Calculated properties

Crystal & Symmetry & Case & Functional & Remark & Result & expt. \\
\hline
Ti6MoCo5 & Immm & - & r2SCAN meta-GGA & - & total magnetic moment per atom 0.26 μB/atom & - \\
TlIBr6 & R-3m & - & WC & doubtful & hole conductivity effective mass (directional harmonic mean) 0.987 mₑ & - \\
WPb₃S₄Se₄ & R3m, no. 160 & fixed WSn₃S₄Se₄ cell & GGA-PBEsol & - & density of states N(E) averaged over approximately E_F ± 0.4 eV 0.502 states/eV per atom & - \\
C10H8Br2F2Sb2Ni & P-1 & - & r²SCAN+rVV10 & - & calculated electronic band gap 0.00 eV & - \\
Sc₂Ti₃N₄ & P3̄m1, no. 164 & (0001) plane strained biaxially by +1% & optPBE-vdW & - & average volume per atom 11.6 Å3/atom & - \\
BaMnAs2O8 & C2/m & - & r2SCAN meta-GGA & doubtful & conduction-band effective mass 1.77 mₑ & - \\
Ti₂ZnN MAX phase & - & (0001) plane strained biaxially by -1% & r2SCAN meta-GGA & - & average volume per atom 12.9 Å3/atom & - \\
In₂GaAl₂N₅ & I4̄m2, no. 119 & - & r2SCAN meta-GGA & - & conduction-band effective mass 0.19 mₑ & - \\
CrAu₄Mg₃ & I4/mmm, no. 139 & - & SevenNet-l3i5 (machine-learned potential) & not the ground state; doubtful: it relaxed to a cell whose proportions differ from the given one's by over 8% & softest optical mode frequency at q = 0 (negative if unstable) 37.24 cm^-1 & - \\
SO₂ & Aea2, no. 41 & under an applied pressure of 1 GPa & DD-PBE0 & - & calculated electronic band gap 6.49 eV & - \\
KTl₂TaSe₄ & I4̄2m, no. 121 & - & GAM & - & calculated electronic band gap 2.13 eV & - \\
K₆AsBi & P6̄m2, no. 187 & (101̄0) plane strained biaxially by +0.5% & SCAN+rVV10 & - & energy relative to the unstrained structure 0.139 meV/atom; average in-plane stress (tensile positive) 0.132 GPa & - \\
Mn5Rh & Amm2 & - & SevenNet-0 (machine-learned potential) & - & bulk modulus 326 GPa & - \\
Ti₄MnCu₃ & P4/mmm, no. 123 & - & MACE-MPA-0 (machine-learned potential) & - & stiffness matrix element C44 56.65 GPa; Voigt-Reuss-Hill Poisson ratio ν_VRH 0.354; longitudinal sound velocity v_l (polycrystalline) 5.248 km/s; transverse elastic wave velocity in the polycrystal 2.492 km/s; Θ_D (elastic) 345.1 K & - \\
Co15AgSn4 & P4/mmm & - & PET-OMat-S (machine-learned potential) & - & ΔH_f 0.17 eV/atom & - \\
Zr2Ir2GaAl & P-6m2 & - & r²SCAN+rVV10 & - & density of states N(E) averaged over approximately E_F ± 0.2 eV 0.615 states/eV per atom & - \\
Hf4MgN2S & P-6m2 & - & LAK & - & density of states N(E) averaged over approximately E_F ± 0.2 eV 0.355 states/eV per atom & - \\
Pt₅Ni₄Co & P4/mmm, no. 123 & shear strain of +1.8% between the [110] and [001] directions & r2SCAN meta-GGA & - & total magnetic moment per atom 0.73 μB/atom & - \\
La₂Ru₃CoGa₄ & P4̄m2, no. 115 & - & vdW-DF3-opt2 & - & average volume per atom 18.2 Å3/atom & - \\
CrHfCN & Imma, no. 74 & - & r²SCAN+rVV10 & - & total magnetic moment per atom 0.68 μB/atom & - \\
Zr₂CrMnCo₂ & Cmcm, no. 63 & - & HISS & doubtful: it relaxed to a cell whose proportions differ from the given one's by over 8% & total magnetic moment per atom 1.63 μB/atom & - \\
In₄Al₂P₃As₃ & P3m1, no. 156 & - & SCAN & - & average volume per atom 25.0 Å3/atom & - \\
LaNiO₂ & P4/mmm, no. 123 & +1.6% [001] uniaxial strain & optPBE-vdW & doubtful & energy relative to the unstrained structure 2.128 meV/atom; σ (uniaxial, tension positive) 3.405 GPa & - \\
Li₃CuI₄ & Amm2, no. 38 & - & vdW-DF3-opt1 & - & calculated electronic band gap 2.16 eV & - \\
Hf₂Co₆C & Fm3̄m, no. 225 & - & GGA-PBEsol & doubtful & stiffness matrix element C11 354.5 GPa; Voigt-Reuss-Hill Poisson ratio ν_VRH 0.295; longitudinal sound velocity v_l (polycrystalline) 5.713 km/s & - \\
Mo₃Co₃Ru₂ & Pmm2, no. 25 & - & HSE06 hybrid DFT & - & total magnetic moment per atom 0.84 μB/atom & - \\
WSe2 & P-6m2 & at 2 GPa & rev-vdW-DF2 & - & conduction-band effective mass 0.46 mₑ & - \\
Sc4Pd3Zn & P4/mmm & - & MACE-MPA-0 (machine-learned potential) & - & average volume per atom 18.3 Å3/atom & - \\
β′-AgCd & - & (001) plane strained biaxially by +2.25% & r2SCAN meta-GGA & without LO-TO splitting & maximum zone-center phonon frequency (no LO-TO splitting) 133 cm^-1 & - \\
double perovskite Ba₂YSbO₆ & - & shear strain of +2.25% between the [110] and [001] directions & HSE06 hybrid DFT & - & calculated electronic band gap 5.74 eV & - \\
body-centered cubic Y & - & under an applied pressure of 2 GPa & r2SCAN meta-GGA & - & calculated electronic band gap 0.00 eV & Y (α, P63/mmc) at ambient pressure: band gap = 0 eV (a metal, no gap) \\
HfZrNi₂Si₄ & P4mm, no. 99 & under an applied pressure of 2 GPa & BEEF-vdW & - & density of states N(E) averaged over approximately E_F ± 0.2 eV 0.596 states/eV per atom & - \\